Computed values

Q: What does r2SCAN meta-GGA give for monoclinic In5Ru2Zr4 (10-1) [P2/m, #10]?
A: The surface energy per unit area is 1.13 J m⁻².

Q: What does DFT (PBEsol) give for monoclinic Cr2Nb2C3 (101) [C2/m, #12] (no spin)?
A: The surface energy per unit area is 2.49 J m⁻².

Task: estimate the r2SCAN meta-GGA result for the (01-1) surface of Ba4Sn11OsO16 [P1].
Answer: surface energy per unit area 0.34 J m⁻²

Q: What does r2SCAN meta-GGA give for tetragonal AcLa3 (111) [I4/mmm, #139]?
A: The surface energy per unit area is 0.74 J m⁻².

Q: What does r2SCAN meta-GGA give for the (010) surface of Bi3NbO7 [C2221]?
A: The surface energy per unit area is 0.51 J m⁻².

Q: What does r2SCAN meta-GGA give for the (010) surface of SrLaMgRuO6 [Pc]?
A: The surface energy per unit area is 1.44 J m⁻².

Q: What does r2SCAN meta-GGA give for monoclinic Al4Ta11 (001) [P2/m, #10]?
A: The surface energy per unit area is 2.58 J m⁻².

Q: What does r2SCAN meta-GGA give for tetragonal Co3Fe2Mn (101) [P4/mmm, #123]?
A: The surface energy per unit area is 2.78 J m⁻².

Task: estimate the r2SCAN meta-GGA result for monoclinic NiMoWP3 (100) [C2/m, #12] (no spin).
Answer: surface energy per unit area 1.50 J m⁻²

Q: What does r²SCAN+rVV10 give for orthorhombic Bi2La4S9 (201) [Pnma, #62]?
A: The surface energy per unit area is 0.82 J m⁻².

Q: What does r2SCAN meta-GGA give for the (232) surface of In5SnSb3Te [P1]?
A: The surface energy per unit area is 0.44 J m⁻².

Task: estimate the r2SCAN meta-GGA result for orthorhombic TiScP (210) [Pnma, #62].
Answer: surface energy per unit area 1.55 J m⁻²

Q: What does r2SCAN meta-GGA give for monoclinic AgGeSiP3 (010) [Cm, #8]?
A: The surface energy per unit area is 0.66 J m⁻².

Q: What does r2SCAN meta-GGA give for cubic PdSc2Ge (331) [Fm-3m, #225]?
A: The surface energy per unit area is 1.23 J m⁻².

Task: estimate the r²SCAN+rVV10 result for monoclinic Sb4O16NP3 (111) [Cm, #8].
Answer: surface energy per unit area 0.50 J m⁻²

Task: estimate the r2SCAN meta-GGA result for orthorhombic Cu10MgSr (120) [Pmmm, #47].
Answer: surface energy per unit area 1.28 J m⁻²

Task: estimate the r²SCAN+rVV10 result for barytocalcite BaCaC2O6 (012).
Answer: surface energy per unit area 0.53 J m⁻²

Task: estimate the r2SCAN meta-GGA result for tetragonal ZnTa8 (301) [I4/mmm, #139].
Answer: surface energy per unit area 2.54 J m⁻²

Task: estimate the r2SCAN meta-GGA result for the (107) surface of Fe5Ni4 [I4/mmm].
Answer: surface energy per unit area 2.44 J m⁻²

Q: What does r2SCAN meta-GGA give for monoclinic Ga2CaO4 (100)?
A: The surface energy per unit area is 1.16 J m⁻².

Q: What does r2SCAN meta-GGA give for hexagonal Zn2Pd3Er (10-12) [P6_3/mmc, #194]?
A: The surface energy per unit area is 1.39 J m⁻².

Q: What does r2SCAN meta-GGA give for the (101) surface of MgBeSe2 [I-42d]?
A: The surface energy per unit area is 0.65 J m⁻².

Q: What does r2SCAN meta-GGA give for monoclinic MoZn8Te7O32 (021) [C2, #5]?
A: The surface energy per unit area is 0.83 J m⁻².

Task: estimate the r2SCAN meta-GGA result for triclinic Nb8Ti8ScSb7O48 (001) [P1, #1].
Answer: surface energy per unit area 0.98 J m⁻²